{"compound": "C3Mo4N3Ta2", "space_group": "Imm2", "method": "r2SCAN meta-GGA", "total magnetic moment per atom [Bohr magnetons per atom]": 0.0}
{"compound": "LaNiC2", "space_group": "Amm2", "method": "r2SCAN meta-GGA", "V/N [Å³/atom]": 14}
{"compound": "AlCuNi2", "space_group": "I4/mmm", "method": "r2SCAN meta-GGA", "V/N [Å³/atom]": 11}
{"compound": "Zr2TiIr3BiSb2", "space_group": "I-4m2", "method": "r2SCAN meta-GGA", "theoretical E_g [eV]": 1.3}
{"compound": "La4Al2O9", "space_group": "P21/c", "system": "(20-1) surface", "method": "r2SCAN meta-GGA", "E_surf [J m-2]": 1.1}
{"compound": "hexagonal CdTe", "method": "r2SCAN meta-GGA", "ρ_calc [g/cc]": 5.65, "ΔE vs. competing phases [meV atom⁻¹]": -331, "cohesive energy per atom [eV/atom]": 2.24, "experiment": "density = 5.9 g/cm³ (wurtzite, 300 K); CdTe (zincblende, F-43m): cohesive energy = 2.08 eV per atom"}
{"compound": "HgCdTe2", "space_group": "I-42d", "method": "HSE06 hybrid DFT", "theoretical E_g [eV]": 0.7}
{"compound": "C2N4Si5", "space_group": "P6_3cm", "method": "HSE06 hybrid DFT", "total magnetic moment per atom [Bohr magnetons per atom]": 0.0}
{"compound": "F6Hg2Sb", "space_group": "I4/mmm", "method": "r²SCAN+rVV10", "charge-current spin polarization P_j (majority spin positive) [%]": -100, "rms electron velocity at the Fermi level [10⁵ m/s]": 2.59, "minimum plasma frequency over all directions [eV]": 0.48, "ρλ product [10⁻¹⁶ Ω m²]": 70.2, "best-axis resistivity scaling figure of merit ρ_0 × λ [10⁻¹⁶ Ω m²]": 48.8, "resistivity scaling figure of merit ρ_0 × λ (worst axis) [10⁻¹⁶ Ω m²]": 575.2}
{"compound": "Ca2O4Sn", "space_group": "P-62m", "method": "r2SCAN meta-GGA", "total magnetic moment per atom [Bohr magnetons per atom]": 0.0}
{"compound": "Ta3C2", "space_group": "P-3m1", "system": "(0001) surface", "method": "r2SCAN meta-GGA", "E_surf [J m-2]": 2.6}
{"compound": "BrF4SiY", "space_group": "P2_1/m", "method": "HSE06 hybrid DFT", "theoretical E_g [eV]": 3.0}